With HSE06-D3(BJ)//r2SCAN+rVV10 with a ωB97M-V cluster correction, we obtain for the reaction (O)2GaMe* + H2O → (O)2Ga(OH)* + CH4 (co-reactant's ligand exchange; following O-H* + GaMe3 → O-GaMe2* + CH4 and then O-H* + O-GaMe2* → (O)2GaMe* + CH4; the grafted Ga is bonded to two O of the surface) on OH-covered a-SiO2 with 4.1 OH sites per nm² (in-plane supercell area of 1.45 nm²) (remark: r2SCAN+rVV10 missed its lab check on barriers; one patch of a glass that a learned potential made) a transition-state energy above the adsorbed reactants of 1.90 eV, a saddle-point energy relative to the reactant asymptote of 0.88 eV and a reverse barrier height measured from the adsorbed product state of 1.55 eV. Calculations on a vacancy on the hafnium sublattice adjacent to substitutional silicon on the hafnium site in monoclinic HfO2 (charge -3, C1 symmetry, local vibrational mode: the 2nd highest of 3, mainly a stretch of O-Si) with r2SCAN (remark: its lab check passed, but had no case like this) yield a ²⁸Si→³⁰Si isotope shift of the harmonic frequency for the defect's Si atom of -6.9 1/cm and a ¹⁶O → ¹⁸O isotope shift of the harmonic frequency for an O atom 1.59 Å from the defect Si atom of -34.4 1/cm. Calculations on a Ga atom (neighbours O at 1.94, 1.95, 1.99 and 2.06 Å; H at 1.61 Å; nearest metal Ga at 2.77 Å; 1.61 Å from the defect) at interstitial H (charge -1; as H on metal; nearest metals Ga at 1.6 Å, Zn at 2.1 Å, Ga at 2.3 Å, Ga at 2.9 Å and Ga at 3.1 Å) in amorphous Ga-Zn oxide (Ga:Zn = 2:1) with HSE06 on r2SCAN geometries (remark: such values missed their lab check; a learned potential made the glass; usually not the lowest form at this charge; includes a lasting rearrangement of the glass) yield a ⁷¹Ga quadrupolar coupling constant C_Q of 36.9 MHz and an EFG asymmetry parameter η of 0.66. Calculations on an F atom (bonded to Si of the surface; one of 2 alike) of reacted ClF3 (split into ClF (with no bond to the surface) and 2 × F (on Si)) on 4H-SiC(0001), with one H on each top Si atom (coverage 1.02 per nm²) with r2SCAN on r2SCAN+rVV10 geometries (remark: other products may be lower) yield a Q_Bader of F (ground state) of -0.85 e, a Bader charge on F in the core-hole state, including the charge of the hole of -0.04 e and a Bader electrons gained by the adsorbate upon core-hole creation (overestimates the charge transfer) of 0.12. With r2SCAN on a learned potential's geometries, we obtain for an extra O atom in amorphous Ni60Nb40 (mean over cells) (remark: a learned potential made the glass; too high, as those sites weren't relaxed in DFT) a median energy of its other sites above the most stable of 1.65 eV. With HSE06, we obtain for a substitutional tellurium dopant adjacent to a substitutional tin dopant in diamond cubic Si (space group Fd-3m) (charge +1, spin 1/2, about C3v symmetry, nucleus: Si with 4 Si at 2.35 to 2.36 Å, 4.49 Å from the atom with the most spin, mean of 3 alike) (remark: probably depends on the cell's size; the isotropic part lacks core polarization) a ²⁹Si principal hyperfine coupling constant (smallest in magnitude) of -13.2 MHz, an intermediate-magnitude principal value of the ²⁹Si hyperfine tensor of -13.3 MHz and a ²⁹Si A-tensor eigenvalue of greatest magnitude of -13.6 MHz. Calculations on substitutional selenium on the oxygen site in monoclinic ZrO2 (space group P2_1/c) (O site type: 3 × Zr at mean 2.09 Å, spin polarization 1 μB at q = +1 and 0 μB at q = 0) with HSE06 (remark: it has rearranged away from the named sites; one charge is never the lowest (negative U); such values missed their lab check) yield a reorganisation energy λ for q = +1, starting at the q = 0 equilibrium geometry of 0.99 eV, an electron–phonon coupling strength (Huang–Rhys factor) in charge state +1, from the geometry of charge state 0 of 30, an energy of the effective phonon mode at charge +1, 1D configuration coordinate for the +1/0 transition of 27 meV, a reorganisation energy λ for q = 0, starting at the q = +1 equilibrium geometry of 1.24 eV, an electron–phonon coupling strength (Huang–Rhys factor) in charge state 0, from the geometry of charge state +1 of 36 and an energy of the effective phonon mode at charge 0, 1D configuration coordinate for the +1/0 transition of 29 meV. Calculations on the etch step PF3(g) → F (on 2 Ga) + PF2 (on 1 Ga and 1 O), with the surface's Ga-O parted (PF3 breaking its P-F bond) on pristine (010) facet of β-phase Ga2O3 (simulation cell of 1.37 nm²) with r2SCAN+rVV10 (remark: the saddle covers only a later part of the step; the surface is metastable, as it has a lower form) yield a scissile F–P bond length in the transition structure of 1.89 Å.